DFT results

At the LDA level, lead cadmium telluride (PbCd5Te6) (R3) shows a cell volume per atom of 35.2 Å^3/atom. According to r2SCAN, iridium tantalum oxide (IrTaO4) (I41md) has a cell volume per atom of 11.4 Å^3/atom. According to r2SCAN, ZrTi2GeO8 (I-4) has a cell volume per atom of 10.0 Å^3/atom. According to PET-OMat-S+D3(BJ) (machine-learned potential), Be2Al2Si2P3N3 (P1) has a cell volume per atom of 12.5 Å^3/atom.